DFT results

When double perovskite MnNiBi$_{2}$O$_{6}$ (P2$_{1}$/c, No. 14) is calculated with r²SCAN+U, the shear modulus is 68.2 GPa and the Young's modulus is 177 GPa.
When tetragonal MoMnO$_{4}$ (I4$_{1}$/a, No. 88) is calculated with r²SCAN+U, the shear modulus is 25 GPa and the Young's modulus is 70 GPa.
When trigonal V$_{2}$HfSr$_{3}$O$_{9}$ (P$\bar{3}$m1, No. 164) is calculated with r2SCAN, the shear modulus is 108 GPa and the Young's modulus is 273 GPa.
We ran r2SCAN on tetragonal Ga$_{2}$Ni$_{4}$Hf$_{4}$SbAs (I$\bar{4}$, No. 82) and found that its shear modulus is 86 GPa and its Young's modulus is 216 GPa.
We ran r2SCAN on hexagonal AgBaSb (P6$_{3}$/mmc, No. 194) and found that its shear modulus is 29 GPa and its Young's modulus is 70 GPa.
We ran r2SCAN on hexagonal Ga$_{2}$CaN$_{2}$ (P6$_{3}$/mmc, No. 194) and found that its shear modulus is 103 GPa and its Young's modulus is 246 GPa.
When trigonal NiPrSbO$_{6}$ (P312, No. 149) is calculated with r2SCAN, the shear modulus is 68 GPa and the Young's modulus is 178 GPa.
We ran r²SCAN+rVV10 on cubic Hg$_{3}$MgSe$_{4}$ (P$\bar{4}$3m, No. 215) and found that its shear modulus is 13 GPa and its Young's modulus is 37 GPa.
We ran r²SCAN+rVV10 on tetragonal Ag₂BeSiTe₄ (I4̄) and found that its shear modulus is 20 GPa and its Young's modulus is 52 GPa.
We ran r2SCAN on Dy2Pd2Pb (P4/mbm) and found that its shear modulus is 30 GPa and its Young's modulus is 82 GPa.
When Ba2NiTeO6 (P-3m1) is calculated with r²SCAN+U, the shear modulus is 66 GPa and the Young's modulus is 167 GPa.
When Sc2TlC (R-3m) is calculated with r2SCAN, the shear modulus is 52 GPa and the Young's modulus is 131 GPa.
When orthorhombic OsSr$_{2}$C$_{2}$ (Pnma, No. 62) is calculated with PBEsol, the shear modulus is 34 GPa and the Young's modulus is 83 GPa.
We ran r²SCAN+rVV10 on tetragonal GaAuTe$_{2}$ (P4$_{2}$/mbc, No. 135) and found that its shear modulus is 21 GPa and its Young's modulus is 51 GPa.
When Rb2WOF6 (Cm) is calculated with r²SCAN+U+rVV10, the shear modulus is 3 GPa and the Young's modulus is 7 GPa.
We ran r2SCAN on monoclinic NiYSrH$_{5}$ (P2$_{1}$/m, No. 11) and found that its shear modulus is 39 GPa and its Young's modulus is 97 GPa.
When orthorhombic Ga$_{2}$Sr$_{2}$O$_{5}$ (Pbca, No. 61) is calculated with r2SCAN, the shear modulus is 45 GPa and the Young's modulus is 113 GPa.
We ran r²SCAN+U on monoclinic MoPb$_{2}$O$_{4}$ (Pc, No. 7) and found that its shear modulus is 17 GPa and its Young's modulus is 44 GPa.
We ran r²SCAN+U on triclinic TaTi$_{2}$Cu$_{4}$LaO$_{12}$ (P$\bar{1}$, No. 2) and found that its shear modulus is 91.4 GPa and its Young's modulus is 239 GPa.
We ran r²SCAN+U on monoclinic AuCu$_{2}$Na$_{3}$O$_{6}$ (C2/m, No. 12) and found that its shear modulus is 33 GPa and its Young's modulus is 87 GPa.
When orthorhombic PdMnO$_{4}$ (P2$_{1}$2$_{1}$2, No. 18) is calculated with r²SCAN+U, the shear modulus is 116 GPa and the Young's modulus is 296 GPa.
We ran r2SCAN on cubic Cr$_{2}$Ga$_{3}$Y$_{3}$O$_{12}$ (Ia$\bar{3}$d, No. 230) and found that its shear modulus is 88 GPa and its Young's modulus is 228 GPa.
We ran r²SCAN+U on NiRhO3 (R-3) and found that its shear modulus is 65 GPa and its Young's modulus is 177 GPa.
We ran r²SCAN+rVV10 on tetragonal MgAg$_{2}$GeTe$_{4}$ (I$\bar{4}$2m, No. 121) and found that its shear modulus is 13 GPa and its Young's modulus is 36 GPa.
We ran r²SCAN+rVV10 on CuIn5Te8 (I-4m2) and found that its shear modulus is 17 GPa and its Young's modulus is 44 GPa.
When CuZnS2 (I-42d) is calculated with r2SCAN, the shear modulus is 21 GPa and the Young's modulus is 57 GPa.
We ran r²SCAN+rVV10 on tetragonal Ga$_{3}$Ir$_{2}$Ru$_{2}$Hf (P$\bar{4}$m2, No. 115) and found that its shear modulus is 114 GPa and its Young's modulus is 295 GPa.
When hexagonal Bi$_{5}$MgLa$_{3}$ (P6$_{3}$/mcm, No. 193) is calculated with r2SCAN, the shear modulus is 13.4 GPa and the Young's modulus is 37 GPa.
When cubic MnReV$_{2}$ (Fm$\bar{3}$m, No. 225) is calculated with r2SCAN, the shear modulus is 118 GPa and the Young's modulus is 285 GPa.
When orthorhombic NiWB (Pnma, No. 62) is calculated with r2SCAN, the shear modulus is 178 GPa and the Young's modulus is 453 GPa.
When rhombohedral Sn$_{5}$Sb$_{6}$ (R$\bar{3}$m, No. 166) is calculated with r2SCAN, the shear modulus is 20 GPa and the Young's modulus is 53 GPa.
We ran r²SCAN+rVV10 on tetragonal Sn$_{4}$CaTe$_{5}$ (P4/mmm, No. 123) and found that its shear modulus is 28 GPa and its Young's modulus is 70 GPa.